Simulation summary

ReO3-type aluminium trifluoride | r2SCAN | shear modulus: 84 GPa | Young's modulus: 210 GPa
RbNaAu2O4 (Cmmm) | r²SCAN+rVV10 | shear modulus: 24 GPa | Young's modulus: 60 GPa
Ag<sub>5</sub>Ga<sub>3</sub>Mg<sub>2</sub> (R-3m) | PBE | shear modulus: 18 GPa | Young's modulus: 48 GPa
A15 SbTa<sub>3</sub> | r2SCAN | shear modulus: 92 GPa | Young's modulus: 238 GPa
LiTaOS (R-3m) | r2SCAN | shear modulus: 82.1 GPa | Young's modulus: 202 GPa
CrO<sub>2</sub>Pd (R-3m) | r2SCAN | shear modulus: 72 GPa | Young's modulus: 191 GPa
dimanganese trisulfate (P1) | r²SCAN+U | shear modulus: 29.2 GPa | Young's modulus: 74 GPa
Al2O2ClF (Pmmn) | r²SCAN+rVV10 | shear modulus: 49 GPa | Young's modulus: 118 GPa
CoNiZr<sub>4</sub> (I422) | r2SCAN | shear modulus: 23.9 GPa | Young's modulus: 67 GPa
MnMoP (Pnma) | r2SCAN | shear modulus: 107 GPa | Young's modulus: 272 GPa
cubic caesium tin bromide | r2SCAN | shear modulus: 10 GPa | Young's modulus: 26 GPa
Br<sub>6</sub>CsHg<sub>2</sub>Li (P1) | r²SCAN+rVV10 | shear modulus: 4.5 GPa | Young's modulus: 12.2 GPa
Pd<sub>2</sub>Zr (I4/mmm) | r2SCAN | shear modulus: 31 GPa | Young's modulus: 87 GPa
AgC<sub>2</sub>K (P4/mmm) | r2SCAN | shear modulus: 16 GPa | Young's modulus: 40 GPa
CsNaTe<sub>3</sub> (Cmc2<sub>1</sub>), no spin | r²SCAN+rVV10 | shear modulus: 4 GPa | Young's modulus: 11 GPa
CdZr<sub>3</sub> (P6<sub>3</sub>/mmc) | r2SCAN | shear modulus: 41 GPa | Young's modulus: 107 GPa
Ge<sub>4</sub>SrThZn<sub>4</sub> (P4/mmm) | r²SCAN+rVV10 | shear modulus: 27 GPa | Young's modulus: 72 GPa
ZnZr<sub>2</sub> (I4/mmm) | PBE | shear modulus: 36 GPa | Young's modulus: 95 GPa
NaLuPb (P63/mmc) | r2SCAN | shear modulus: 31 GPa | Young's modulus: 77 GPa
C<sub>4</sub>GaMo<sub>2</sub>V<sub>3</sub> (P6<sub>3</sub>/mmc) | r2SCAN | shear modulus: 172 GPa | Young's modulus: 423 GPa
NaPd<sub>8</sub> (I4/mmm) | r2SCAN | shear modulus: 51 GPa | Young's modulus: 138 GPa
zinc tantalate (P4<sub>2</sub>/mnm) | r2SCAN | shear modulus: 91 GPa | Young's modulus: 237 GPa
BCV<sub>3</sub> (P2<sub>1</sub>/m) | r2SCAN | shear modulus: 183 GPa | Young's modulus: 443 GPa
HfNbTc2 (Fm-3m) | r2SCAN | shear modulus: 95 GPa | Young's modulus: 250 GPa
PdPt<sub>2</sub>Si (Pnma) | PBE | shear modulus: 40.8 GPa | Young's modulus: 114 GPa
GdTl (P4/mmm) | r2SCAN | shear modulus: 23 GPa | Young's modulus: 61 GPa
KAl(CO3)2 (R-3) | r²SCAN+rVV10 | shear modulus: 41 GPa | Young's modulus: 104 GPa
Co<sub>2</sub>MoP<sub>3</sub>Re<sub>3</sub> (Amm2), no spin | r2SCAN | shear modulus: 137 GPa | Young's modulus: 355 GPa
titanium(IV) oxide-II | r²SCAN+U | shear modulus: 98 GPa | Young's modulus: 258 GPa [lab value: TiO2 (rutile, P42/mnm): shear modulus 108.1 GPa, Young's modulus 277 GPa]
PW<sub>4</sub> (P-4m2) | r2SCAN | shear modulus: 141 GPa | Young's modulus: 364 GPa
LaIrGe (P213) | r2SCAN | shear modulus: 16.3 GPa | Young's modulus: 47 GPa
LiCaSb (P-62m) | r2SCAN | shear modulus: 32 GPa | Young's modulus: 74 GPa